DFT (r2SCAN) predicts that a trigonal In2AlN3(11-20) slab in P-3m1, trigonal (4.7 Å thick) has a workfunction of 4.56 eV.
DFT (r2SCAN) gives a tetragonal Nb5Al3(101) slab in I4/mcm, tetragonal (9.1 Å thick) a workfunction of 4.13 eV.
v2-sregTM predicts that the (11-20) surface of YbPt2B in P6222 (6.2 Å film) has a workfunction of 4.03 eV.
MS-B86bl gives an orthorhombic LaYNi2Ge4(110) slab in Amm2, orthorhombic (5.9 Å thick) a workfunction of 3.71 eV.
vdW-DF-C09 gives a hexagonal Y2RhGa3(10-10) slab in P6_3/mmc, hexagonal (14.2 Å thick) a workfunction of 2.69 eV.
hybrid DFT (HSE06) predicts that a tetragonal Rh3NiGa2(110) slab in P4/mmm, tetragonal (8.4 Å thick) has a workfunction of 4.57 eV.
hybrid DFT (HSE06) gives a rhombohedral Ti3Ru4Zn(11-20) slab in R-3m, rhombohedral (4.3 Å thick) a workfunction of 4.43 eV.
hybrid DFT (HSE06) predicts that a slab model of the (11-20) surface of TiAuAl (~9 Å thick) has a workfunction of 4.72 eV.
DFT (r2SCAN) gives a monoclinic Ir2Co(100) slab in C2/m, monoclinic (9.3 Å thick) a workfunction of 4.98 eV.
DFT (r2SCAN) gives a tetragonal WNi3Zn2(110) slab in P4/mmm, tetragonal (11.3 Å thick) a workfunction of 4.58 eV.
r²SCAN+rVV10 gives an orthorhombic ScCoP(010) slab in Pnma, orthorhombic (5.6 Å thick) a workfunction of 3.90 eV.
DFT (PBEsol) predicts that a slab model of the (010) surface of La3Pd3Ge (around 9 Å in thickness, indices relative to the ordered structure's axes, outermost La exchanged for Sc) has a workfunction of 3.56 eV.
DFT (r2SCAN) predicts that the (110) surface of Ta5W3 in P4/mmm (9.1 Å film) has a workfunction of 4.85 eV.
r²SCAN+D3(BJ) gives an orthorhombic Ti5Ru6As(001) slab in Immm, orthorhombic (12.9 Å thick) a workfunction of 4.66 eV.
hybrid DFT (HSE06) predicts that the (110) surface of FeNiZn2 in P4/mmm (3.7 Å film) has a workfunction of 4.27 eV.
hybrid DFT (HSE06) gives a cubic CaYPt2(110) slab in Fm-3m, cubic (4.9 Å thick) a workfunction of 2.79 eV.
rev-vdW-DF2 gives a monoclinic Au3Sn2Ge2(001) slab in C2/m, monoclinic (18.7 Å thick) a workfunction of 4.80 eV.
DFT (r2SCAN) gives a hexagonal Ca2CuAl3(10-10) slab in P6_3/mmc, hexagonal (14.5 Å thick) a workfunction of 2.93 eV.
DFT (r2SCAN) gives a cubic TiNi2Sn(110) slab in Fm-3m, cubic (8.5 Å thick) a workfunction of 4.44 eV.
HISS predicts that a hexagonal Zr4InC2S(11-20) slab in P-6m2, hexagonal (6.7 Å thick) has a workfunction of 3.14 eV.
DFT (PBEsol) predicts that a tetragonal YZr4N4(001) slab in I4/m, tetragonal (9.1 Å thick) has a workfunction of 2.57 eV.
DFT (r2SCAN) gives a rhombohedral Ti3W3Al2(10-10) slab in R32, rhombohedral (10.2 Å thick) a workfunction of 3.99 eV.
SCAN+rVV10 predicts that a slab model of the (110) surface of MgZrAg (thickness ≈ 12 Å, indices referred to the ordered cell) has a workfunction of 4.11 eV.
DFT-LDA gives a tetragonal CoCu3Al(110) slab in I4mm, tetragonal (7.5 Å thick) a workfunction of 4.83 eV.